Within HSE06, the (110) surface of Ti2TaFe in P4/mmm (6.3 Å film) is found to have a work function of 4.30 eV. An In atom occupying a Mo lattice site in MoAl5 in R-3c, rhombohedral (1 out of 8) was studied in OFR2, where its density of states within about 0.4 eV of the Fermi level equals 0.352 states/eV per atom. Within HSE06, Hf2IrNi3Si4 in P-4m2, tetragonal is found to have a density of states within about 0.4 eV of the Fermi level of 0.214 states/eV per atom. TaW2Mo2 in R-3m, rhombohedral was studied in PET-OMat-S (machine-learned potential), where its shear modulus (Hill average) equals 104.3 GPa, its Young's modulus (Hill average) equals 275.6 GPa, its elastic constant C11 equals 388.9 GPa, its elastic constant C12 equals 183.7 GPa, its elastic constant C13 equals 195.7 GPa and its elastic constant C33 equals 384.3 GPa. Pb5SnSe6 in P2/m, monoclinic was studied in HSE06, where its calculated band gap equals 0.43 eV. Within LDA+SOC, a (010) slab of AuAl in Pnma, orthorhombic (7.0 Å thick layer) is found to have a surface energy of 1.46 J/m2. Within HSE06, the neutral Cd vacancy (site 4 of 5) in Cd5ZnTe6 in Pm, monoclinic (relative to the pure elements, supercell of 24 atoms) (remark: doubtful: it includes the strain energy of another functional's geometry) is found to have a formation energy of 3.46 eV. Within r2SCAN, the neutral La vacancy (next to 2 N) in La4NP2Bi in Cmcm, orthorhombic (relative to the pure elements, supercell of 32 atoms) is found to have a formation energy of 6.21 eV. Within SevenNet-l3i5+D3(BJ) (machine-learned potential), a neutral native F interstitial in PbFCl-type BaFI (relative to the pure elements, supercell of 24 atoms) is found to have a formation energy of -1.82 eV. Sc3ZnAl3Si2 in P-62m, hexagonal was studied in r2SCAN, where its lattice constant a equals 6.726 Å, its lattice constant c equals 3.933 Å, its density equals 3.635 g/cm³, its mean distance to the nearest neighbour equals 2.620 Å and its shortest distance between two atoms equals 2.570 Å. Within GAM, the neutral Ge vacancy in half-Heusler NbIrGe in F-43m, cubic (relative to the pure elements, supercell of 48 atoms) is found to have a formation energy of 4.42 eV. Ca2Zn3Ga4Si in C222 was studied in HSE06, where its density of states within about 0.4 eV of the Fermi level equals 0.204 states/eV per atom.